Simulation summary

Task: estimate the MS-PBEl result for TiRhPt in Imm2.
Answer: enthalpy of formation -0.7 eV/atom

Q: What does r2SCAN meta-GGA give for T2-MgAl2C2 in P-3m1?
A: The enthalpy of formation is -0.3 eV/atom.